{"formula": "Zr2Hf3Ir", "sg": "R-3m", "xc": "HSE", "calculated bandgap [eV]": 0.00}
{"formula": "beta-tin nitride", "xc": "r²SCAN", "conduction-band effective mass [m_0]": 0.11}
{"formula": "silver copper indium selenide (AgCu₂InSe₄)", "sg": "I4̄2m", "case": "on the lattice of AgCd2InSe4", "xc": "HSE", "calculated bandgap [eV]": 0.00}
{"formula": "potassium sodium gallium silicide (KNaGa₂Si₂)", "sg": "P4mm", "case": "on the lattice of KNaAl2Si2", "xc": "LAK", "calculated bandgap [eV]": 0.00}
{"formula": "AlZn₂NaSe₃S", "sg": "Cm", "xc": "HSE", "atomic volume [Å3/atom]": 23.9}
{"formula": "scandium indium nitride (ScIn₂N₃)", "sg": "P3̄m1", "case": "-0.75% biaxial strain in the (0001) plane", "xc": "GGA-PBEsol", "atomic volume [Å3/atom]": 11.9}
{"formula": "Ru3CN2", "sg": "Amm2", "xc": "PET-OMat-S (machine-learned potential)", "heat of formation [eV per atom]": 0.66}
{"formula": "potassium copper selenide (KCu₃Se₂)", "sg": "P3̄m1", "case": "on the lattice of RbCu3Se2", "xc": "r²SCAN", "⟨d_NN⟩ [Å]": 2.496}
{"formula": "platinum gold arsenide (Pt₆AuAs)", "sg": "Fm3̄m", "case": "on the lattice of Pt6AuSb", "xc": "HSE", "lowest Γ-point phonon frequency excluding acoustic modes (imaginary reported as negative) [cm-1]": -132.6}
{"formula": "Pb₂TaCGe₂", "sg": "I4̄m2", "xc": "HSE", "remark": "without LO-TO splitting", "maximum zone-center phonon frequency (no LO-TO splitting) [cm-1]": 519}
{"formula": "chromium nickel phosphide (CrNiP)", "sg": "P6̄2m", "xc": "LDA+SOC", "calculated bandgap [eV]": 0.00}
{"formula": "Hf3Sn", "sg": "P63/mmc", "xc": "r²SCAN", "remark": "without LO-TO splitting", "maximum zone-center phonon frequency (no LO-TO splitting) [cm-1]": 162}